Calculated properties

At the ωB97X-D3(BJ) level, the reaction of MoOF₄ with SiHCl₃ to form MoO(SiCl₃)F₃ and HF in the gas phase shows a first reactant's reacting Mo–F bond length of 1.84 Å, a Mayer bond order in reactant 1 of the Mo–F bond involved in the reaction of 0.90, a q_Hirshfeld(Mo) in the first reactant of 1.13 e, a R_H–Si (reacting bond in reactant 2) of 1.47 Å and a Mayer bond order (MBO) of the reactive H–Si bond in the second reactant of 0.94.